DFT results

formula, symmetry, theory, density [g/cm³], energy above competing phases [meV/atom], states at Fermi level [per eV per atom], expt.
terbium trialuminide (TbAl3), R-3m, r²SCAN, 5.14, 10, 0.32, TbAl3 (hexagonal): density 5.124 g/cm³ (X-ray density)